According to r2SCAN, Zr5Al4 [P6_3/mcm] has a density of states within about 0.4 eV of the Fermi level of 0.785 states/eV per atom.

According to PBEsol, InGaBi2 [Amm2] has a density of states within about 0.4 eV of the Fermi level of 0.141 states/eV per atom and an energy relative to the I-42d order of 7.521 meV/atom.

At the LDA level, MgCo2AsP [Fmm2] (I4mm order) shows a density of states within about 0.4 eV of the Fermi level of 0.627 states/eV per atom.

According to r2SCAN, ZrRuCoGa [P-42m] (remark: doubtful) has a density of states within about 0.4 eV of the Fermi level of 0.332 states/eV per atom, a spin polarisation near the Fermi level of 3.42 % and a largest spin moment on one atom of 0.973 μB.